Computed values

Q: What does HSE give for a Mg-for-Si substitution complexed with a B-for-Si substitution in 4H-SiC (space group P63mc, #186) (4H polytype, charge 0, spin 3/2, on the quasi-cubic site of Si and the quasi-cubic site of Si, about C1 symmetry, nucleus: Si with 4 C at 1.85 to 1.88 Å, 5.08 Å from the atom with the most spin) (remark: the ground state is unsure; the isotropic part lacks core polarization)?
A: The isotropic ²⁹Si hyperfine coupling a is 10.1 MHz and the axial ²⁹Si hyperfine coupling b (A∥ = a + 2b) is -0.35 MHz.